Simulation summary

BiSbSeTe2 (P2/m); GGA-PBEsol (remark: doubtful: it includes the strain energy of another functional's geometry); relative energy E_rel (reference: P21/m ordering): 0.375 meV atom⁻¹
Sn2S3Se (Pm); PBE+D3(BJ); relative energy E_rel (reference: P21/m ordering): 1.125 meV atom⁻¹
Ta₃VC₄ (tantalum vanadium carbide) (C2/m), chemically ordered, C2/m; LDA (VWN) (remark: doubtful: it includes the strain energy of another functional's geometry); relative energy E_rel (reference: P21/m ordering): -1.852 meV atom⁻¹
ordered PtS₀.₅Se₁.₅ (P2/m); GGA-PBE (remark: doubtful: it includes the strain energy of another functional's geometry); relative energy E_rel (reference: P21/m ordering): 1.422 meV atom⁻¹